According to SCAN, La1 Lu1 Mg1 O4 [Aem2] (at 2 GPa) has a CBM effective mass of 1.18 m_e.
At the LMBJ level, scheelite-type CaWO4 (+3% biaxial strain parallel to (100)) shows a CBM effective mass of 4.50 m_e.
At the OFR2 level, Ag2 S4 Sc1 Tl1 [I-4] shows a CBM effective mass of 0.33 m_e.
According to GGA-PBEsol, reidite (ZrSiO4) (+0.75% biaxial strain parallel to (110)) (remark: doubtful) has a CBM effective mass of 3.45 m_e.
According to rVV10, C16H11N3 [P-1] has a CBM effective mass of 5.42 m_e.
According to r²SCAN, orthorhombic tridymite (SiO2) [C222_1] ([100] axis strained uniaxially by +1%) has a CBM effective mass of 0.56 m_e. When SiO2 (amorphous) is measured, the electron mass is 0.5 m_e (film, tunnelling effective mass, thermally grown thin oxide, Fowler-Nordheim tunnelling).
According to TASK, H1 Na1 Se1 [P2_1/m] (strained +2.25% in shear between [001] and [010]) has a CBM effective mass of 0.73 m_e.
At the revTPSS level, Ga3 Mg3 O14 Sb1 Si2 [P321] shows a CBM effective mass of 0.35 m_e.
According to GGA-PBEsol, rhombohedral CdSnO3 ([1-100] axis strained uniaxially by -1.2%) has a CBM effective mass of 0.17 m_e.
According to LDA, Cl1 Ga1 S1 [Amm2] (-0.75% biaxial strain parallel to (001)) has a CBM effective mass of 0.36 m_e.
At the BLYP+D3 level, Cd1 Hg1 Mg4 Te6 [P1] shows a CBM effective mass of 0.15 m_e.
At the HSE06 level, Hf1 O6 Pt1 Sr2 [C2/m] (at 5 GPa) shows a CBM effective mass of 0.46 m_e.